InGaAl6P4As4 [Imm2] by GGA-PBEsol → V/N 22.2 Å3/atom